Simulation summary

monoclinic Ni<sub>2</sub>Pd<sub>3</sub> (No. 15) by r²SCAN → plasma frequency 4.83 eV, rms Fermi velocity 3.71 ×10⁵ m/s, resistivity times mean free path 10.8 ×10⁻¹⁶ Ω m², lowest plasma frequency 4.60 eV, highest plasma frequency 5.17 eV, resistivity times mean free path along best axis 10.2 ×10⁻¹⁶ Ω m²
monoclinic K<sub>5</sub>H<sub>3</sub>F<sub>2</sub> (No. 12) by r²SCAN → formation energy -1.34 eV per atom
orthorhombic ordered Ta<sub>1.5</sub>Nb<sub>0.5</sub>Ru (No. 65) by r²SCAN → permittivity at 633 nm (ε1) 9.9, permittivity at 633 nm (ε2) 38
trigonal CsTlMoCl<sub>6</sub> (No. 149) by r²SCAN+U+rVV10 → mean spins with what they induce (Mo) 2 μB
Pd2Bi3 (R-3c) by r²SCAN+rVV10 (remark: metallic, and in good metals electrons carry most of the heat) → bulk over shear modulus 11.4, longitudinal sound speed 2.90 km/s, transverse sound speed 0.81 km/s, mean sound speed 0.93 km/s, Debye temperature 94 K, minimum lattice thermal conductivity 0.29 W/(m K)
trigonal Rb<sub>3</sub>Li<sub>2</sub>PdF<sub>9</sub> (No. 164) by r²SCAN+SOC → valence spin splitting 0.00 meV, valence spin splitting coefficient α 0.00 eV Å, conduction spin splitting 0.00 meV, conduction spin splitting coefficient α 0.00 eV Å
C10H16Cl2N2O4 (P21/c) by r²SCAN+rVV10 → field gradient Vzz (N) 3.11 ×10²¹ V/m², field gradient's asymmetry (N) 0.87, quadrupole coupling size (N) 1.53 MHz, highest NQR line (N) 1.49 MHz, field gradient Vzz (Cl) 34.4 ×10²¹ V/m², field gradient's asymmetry (Cl) 0.13
orthorhombic C<sub>4</sub>H<sub>9</sub>NO<sub>3</sub> (No. 19) by r²SCAN+rVV10 → nearest neighbours (H–O) 0.98 Å, nearest neighbours (H–N) 1.04 Å, nearest neighbours (C–H) 1.09 Å, nearest neighbours (C–O) 1.26 Å